Formula, Case, Theory, Remark, Energy relative to 0.5 perovskite PbTiO3 + 0.5 perovskite PbZrO3 [meV per formula unit]
perovskite PbTiO₃:Zr (4 Zr_Ti per 8 f.u.), "quasi-random site occupation (one cell), zero-stress geometry", LDA, not checked against measurements, 60.6